DFT results

At the r²SCAN with HSE06 band edges level, N vacancy in ScAl7N8 (space group Cm) (site 2a at 0.76 0 0.65) (remark: further charges may be stable) shows a (+3/+2) thermodynamic transition level above the valence band edge of 0.84 eV, a (+3/+2) thermodynamic transition level below the conduction band edge of 4.51 eV, a (+2/+1) thermodynamic transition level above the valence band edge of 1.49 eV, a (+2/+1) thermodynamic transition level below the conduction band edge of 3.86 eV, a (+1/0) thermodynamic transition level above the valence band edge of 3.65 eV and a (+1/0) thermodynamic transition level below the conduction band edge of 1.70 eV.
According to hybrid DFT (HSE06), O vacancy in InGa3O6 (space group Cm) (site 2a at 0.31 0 0.41) (remark: further charges may be stable; The perfect crystal gains by a distortion that a defect or a carrier set off in another calculation, so it is probably unstable at 0 K, and these numbers are for the undistorted form) has a (+2/0) thermodynamic transition level above the valence band edge of 3.01 eV and a (+2/0) thermodynamic transition level below the conduction band edge of 0.34 eV.
According to r²SCAN+rVV10 with HSE06 band edges, a N_Te center in AgInSeTe (space group Cc, monoclinic) has a (0/-1) thermodynamic transition level above the valence band edge of 0.04 eV and a (0/-1) thermodynamic transition level below the conduction band edge of 0.88 eV.
At the DD-RSH-CAM level, Ag vacancy in Ag2ZnSiSe4 (space group I-4) (site 2c at 0 0.5 0.25) shows a (0/-1) thermodynamic transition level above the valence band edge of 0.09 eV and a (0/-1) thermodynamic transition level below the conduction band edge of 2.37 eV.
At the hybrid DFT (HSE06) level, N on O's site in tetragonal zircon BiVO4 (space group I41/amd) shows a (+1/0) thermodynamic transition level above the valence band edge of 0.74 eV, a (+1/0) thermodynamic transition level below the conduction band edge of 3.00 eV, a (0/-1) thermodynamic transition level above the valence band edge of 1.21 eV and a (0/-1) thermodynamic transition level below the conduction band edge of 2.53 eV.
According to hybrid DFT (HSE06), Li on Zn's site in Cu2ZnSiSe4 (space group Pmn21) has a (0/-1) thermodynamic transition level above the valence band edge of 0.07 eV and a (0/-1) thermodynamic transition level below the conduction band edge of 1.68 eV.
According to hybrid DFT (HSE06), a Va_Li center in HfLi2O3 (space group C2/c, monoclinic) (on the 4e position, fractional coordinates 0, 0.92, 0.25) (remark: further charges may be stable) has a (+3/+2) thermodynamic transition level above the valence band edge of 0.53 eV, a (+3/+2) thermodynamic transition level below the conduction band edge of 5.49 eV, a (+2/-1) thermodynamic transition level above the valence band edge of 0.75 eV and a (+2/-1) thermodynamic transition level below the conduction band edge of 5.26 eV.
According to r²SCAN+rVV10 with HSE06 band edges, an In_Cd center in ordered Mg0.2Cd0.8S (space group I-4, tetragonal) has a (+1/0) thermodynamic transition level above the valence band edge of 2.54 eV and a (+1/0) thermodynamic transition level below the conduction band edge of 0.04 eV.
According to PBE0, an O_N-Zn_Al pair in wurtzite AlN (space group P63mc, hexagonal) (remark: at or just beyond a band edge in HSE06) has a (0/-2) thermodynamic transition level above the valence band edge of 6.00 eV and a (0/-2) thermodynamic transition level below the conduction band edge of 0.32 eV.
At the r²SCAN+rVV10 with HSE06 band edges level, O vacancy in Sn2O3 (space group R-3) shows a (-1/-2) thermodynamic transition level above the valence band edge of 2.53 eV and a (-1/-2) thermodynamic transition level below the conduction band edge of 0.68 eV.
At the DD-RSH-CAM level, a Sr_Ag center in Ag3AuSSe (space group I213, cubic) (site 12b, x/a = 0.86, y/b = 0, z/c = 0.25) shows a (+1/0) thermodynamic transition level above the valence band edge of 1.04 eV and a (+1/0) thermodynamic transition level below the conduction band edge of 0.00 eV.
According to hybrid DFT (HSE06), Nb on Zr's site in ZrS2 (space group P63mc) has a (+1/0) thermodynamic transition level above the valence band edge of 0.97 eV, a (+1/0) thermodynamic transition level below the conduction band edge of 0.81 eV, a (0/-1) thermodynamic transition level above the valence band edge of 1.54 eV and a (0/-1) thermodynamic transition level below the conduction band edge of 0.25 eV.
At the r²SCAN+rVV10 with HSE06 band edges level, Cr on Sb's site in rhombohedral SbI3 (space group R-3) shows a (0/-1) thermodynamic transition level above the valence band edge of 1.44 eV, a (0/-1) thermodynamic transition level below the conduction band edge of 1.17 eV, a (-1/-2) thermodynamic transition level above the valence band edge of 2.36 eV and a (-1/-2) thermodynamic transition level below the conduction band edge of 0.25 eV.
According to r²SCAN with HSE06 band edges, a H_i center in Au2O4Sr (space group I41/a, tetragonal) has a (+1/0) thermodynamic transition level above the valence band edge of 2.40 eV, a (+1/0) thermodynamic transition level below the conduction band edge of 0.85 eV, a (0/-1) thermodynamic transition level above the valence band edge of 2.44 eV and a (0/-1) thermodynamic transition level below the conduction band edge of 0.81 eV.
According to hybrid DFT (HSE06), a F_Se center in CdCu2SSe3Si (space group Cm, monoclinic) (Wyckoff position 2a (0.64, 0, 0.22)) has a (+1/0) thermodynamic transition level above the valence band edge of 1.66 eV and a (+1/0) thermodynamic transition level below the conduction band edge of 0.02 eV.
At the hybrid DFT (HSE06) level, a F_O center in hexagonal Al2BaO4 (space group P63, hexagonal) (6c lattice site at (-0.0, 0.82, 0.73) in reduced coordinates) shows a (+1/-1) thermodynamic transition level above the valence band edge of 4.94 eV and a (+1/-1) thermodynamic transition level below the conduction band edge of 0.86 eV.